With r²SCAN, we obtain for a palladium substitutional on carbon in 3C-SiC (in the q = +2 charge state) a distance from Pd to Si (the 4 nearest Si) of 2.23 Å and a stretching force constant between Pd and Si (the 4 nearest Si) of 13.5 eV/Å².